{"compound": "Ge2Si", "space_group": "C2/m", "system": "+0.5% biaxial strain in the (001) plane", "method": "GFN1-xTB (tight binding)", "remark": "without LO-TO splitting", "highest optical phonon frequency at Γ [cm⁻¹]": 378}
{"compound": "AgAu4In", "space_group": "P-6m2, No. 187", "method": "MACE-MPA-0 (machine-learned potential)", "remark": "without LO-TO splitting", "highest optical phonon frequency at Γ [cm⁻¹]": 139}
{"compound": "Ni4Cu5Sn3", "space_group": "P3m1", "method": "PET-OMat-S (machine-learned potential)", "remark": "without LO-TO splitting", "highest optical phonon frequency at Γ [cm⁻¹]": 211}
{"compound": "ordered Mg0.5Zn0.5Se", "space_group": "P4/mmm, No. 123", "system": "[110], [001] shear strain component = +2.25%", "method": "PBE", "remark": "without LO-TO splitting", "highest optical phonon frequency at Γ [cm⁻¹]": 215}